{"formula": "Ga2Hg5Ge2Se11", "sg": "P1, no. 1", "xc": "r²SCAN", "total magnetic moment per atom [μB/atom]": 0.00}
{"formula": "La3Cu3Sb4 (lanthanum copper antimonide)", "sg": "I-43d, no. 220", "xc": "G0W0 with the Wannier-Mott model (from r2SCAN)", "lowest direct excitonic transition energy from G₀W₀ and the Bethe–Salpeter equation [eV]": 0.66}
{"formula": "U3HfN4", "sg": "I4/mmm", "xc": "r²SCAN", "enthalpy of formation [eV atom⁻¹]": -1.57}
{"formula": "defect chalcopyrite Ga2CdSe4", "xc": "r2SCAN+rVV10", "mass density [g/cm³]": 5.28, "signed distance to the hull of all other phases (positive above) [meV/atom]": -18, "cohesive energy per atom [eV atom⁻¹]": 3.33, "experiment": "density 5.32 g/cm³ (defect chalcopyrite)"}
{"formula": "La3SbO3F3", "sg": "R-3m", "xc": "r2SCAN+D4", "mass density [g/cm³]": 6.03, "signed distance to the hull of all other phases (positive above) [meV/atom]": 78}
{"formula": "tetragonal GaAgS2", "xc": "vdW-DF3-opt2", "mass density [g/cm³]": 4.66, "signed distance to the hull of all other phases (positive above) [meV/atom]": -67, "experiment": "density 4.702 g/cm³ (298 K)"}
{"formula": "MnSiN2", "sg": "I-42d, no. 122", "xc": "r²SCAN", "mass density [g/cm³]": 4.25, "signed distance to the hull of all other phases (positive above) [meV/atom]": 149, "cohesive energy per atom [eV atom⁻¹]": 5.27, "experiment": "MnSiN2 (β-NaFeO2 type, Pna21): density 4.22 g/cm³ (directly measured, not X-ray)"}
{"formula": "Ba2AuAs (barium gold arsenide)", "sg": "Fm-3m, no. 225", "xc": "PBE", "theoretical band gap [eV]": 0.56}